- tetragonal Cs$_2$H$_5$In (P4/mmm), ε_[110] = -1%, uniaxial: DSH calculated min. direct gap 4.129 eV
- tetragonal Hg$_2$S$_7$Zn$_5$ (I$\bar{4}$m2), biaxially strained by -3% in the (001) plane, cell otherwise fixed: N12 calculated min. direct gap 1.156 eV